formula	system	functional	remark	ω$_{harm}$ [1/cm]
OH-terminated α-cristobalite SiO$_2$(101) with 4.9 single Si-OH groups per nm²	band of the bend of CH bonded to two C and Hf (mixed with the C-C stretch of CH bonded to two C and Hf; skeletal bend at Hf bonded to six C and two O; the 4th highest in wavenumber of 7 such; one mode per cell) at the reacting site after the step O-H* + Hf(MeCp)2Me(OMe) → O-Hf(MeCp)Me(OMe)* + MeCpH, simulation cell of 1.6 nm²	PBEsol	such values missed their lab check in r2SCAN+rVV10; the product may have lower forms	930